According to SCAN, Pd4Ni2Ge3 (Amm2) (remark: doubtful: the k-mesh, or the interpolation on it, may be too coarse) has a DOS near EF (about ±0.4 eV) of 0.297 states/eV per atom.